Simulation summary

With optB88-vdW//rev-vdW-DF2, we obtain for MoP(PF3)3/β-Mo2N(001) (mixed Mo/N termination) (remark: the same calculation in rev-vdW-DF2 missed its lab check; some starts fell apart, so it may be short-lived) a ΔE_f [Mo(s), HF(g), PH3(g), H2(g) reference] of -10.24 eV.

With r²SCAN+rVV10//rev-vdW-DF2, we obtain for SiClN(CH3)2/HfSi(210) (Si termination, lattice parameters b < c < a) (remark: the same calculation in rev-vdW-DF2 missed its lab check) a formation energy with respect to gaseous CH4, NH3, SiH4, HCl and H2 of -0.65 eV.

With optB88-vdW//rev-vdW-DF2, we obtain for adsorbed CN on the Ni-terminated δ-phase Ni2Si(100) slab (lattice parameters b < a < c) with a preadsorbed SiCl coverage of 8.6 nm⁻² (slab area 1.05 × 10⁻¹⁴ cm² per cell) (remark: the same calculation in rev-vdW-DF2 missed its lab check on clean surfaces; the layer has a lower arrangement that the search missed) an E_form (ref. CH4(g), NH3(g), H2(g)) of 3.45 eV and a ΔE_ads relative to the clean surface (positive = weaker adsorption) of 1.56 eV.

Calculations on an Al vacancy near the interface of Al2O3 on Al0.25Ga0.75N(0001) (3.4 Å into the Al0.25Ga0.75N from interface 1, the Ga face, (0001), of Al0.25Ga0.75N against Al2O3, at a site bonded to 4 N, Fermi level at the VBM of Al0.25Ga0.75N, against fcc Al) with HISS (remark: one site in one model; the defect moves or rebonds away from this site; a hybrid's energy for a metal is a doubtful reference; not checked against measurements) yield an E_form(q = +4) of 5.82 eV, an E_form(q = +3) of 6.66 eV and an E_form(q = +2) of 7.83 eV.

With r²SCAN+rVV10//rev-vdW-DF2, we obtain for Ni(tmeda)(C2H4)Cl adsorbed on Al-terminated NiAl(100) (tmeda: tetramethylethylenediamine) (remark: the same calculation in rev-vdW-DF2 missed its lab check; a bond is so stretched that an adsorbate may be little more than its pieces; some starts fell apart, so it may be short-lived) a formation energy E_f with respect to solid nickel and gaseous CH4, NH3, HCl and H2 of 4.74 eV.

With HSE06, we obtain for a C vacancy near the SiO2/4H-SiC(11-20) interface (5.3 Å into the 4H-SiC from interface 1, at a site bonded to 4 Si, Fermi level at the VBM of 4H-SiC, against graphite) (remark: one site in one model; not checked against measurements) an E_form(q = +2) of 1.61 eV, an E_form(q = +1) of 3.14 eV, an E_form(q = 0) of 4.73 eV, an E_form(q = -1) of 7.55 eV and an E_form(q = -2) of 10.33 eV.

Calculations on the arsenic vacancy (V_As) close to the interface of gallium-terminated GaAs(001) with Al2O3 (1.7 Å into the GaAs from interface 1, the upper cation-terminated (001) face of GaAs against Al2O3, at a site bonded to 4 Ga, Fermi level at the VBM of GaAs, against grey As) with HSE06 (remark: one site in one model; the defect moves or rebonds away from this site; not checked against measurements) yield an E_form(q = -2) of 5.52 eV and an E_form(q = -3) of 6.12 eV.

Calculations on CH2NH2 on the Al/Cu-terminated (101) facet of the θ phase of CuAl2 with RPBE//rev-vdW-DF2 (remark: the same calculation in rev-vdW-DF2 missed its lab check) yield an E_form (ref. CH4(g), NH3(g), H2(g)) of 1.30 eV.

Calculations on a Si vacancy near the interface of nitrided SiO2 on Si(110) (2.7 Å into the Si from interface 1, at a site bonded to 4 Si, Fermi level at the VBM of Si, against Si) with r2SCAN (remark: one site in one model; not checked against measurements) yield an E_form(q = -1) of 3.97 eV.

With rev-vdW-DF2, we obtain for CH3C(CH)CH3 on Al/Ru-terminated RuAl(110) (remark: this method missed its lab check) a formation energy relative to CH4(g) and H2(g) of 2.52 eV.

With rev-vdW-DF2, we obtain for atomically adsorbed hydrogen on the Si termination of tetragonal WSi2(112) after preadsorption of 12.1 Si atoms per nm² (slab area 1.24 × 10⁻¹⁴ cm² per cell) (remark: this method missed its lab check on clean surfaces; the surface itself rearranges) a formation energy relative to H2(g) of -0.26 eV and a ΔE_ads relative to the clean surface (positive = weaker adsorption) of 0.31 eV.

With HISS, we obtain for interstitial H near the interface of amorphous HfO2 on amorphous In2O3 (2.1 Å into the amorphous HfO2 from interface 1, bonded to 1 O at charge +1, bonded to 2 Hf + 1 In at charge -1, Fermi level at the VBM of amorphous In2O3, against H2 molecules) (remark: one site in one model; not converged with the cell's size; its depth differs with its charge; not checked against measurements) an E_form(q = -1) of 4.34 eV.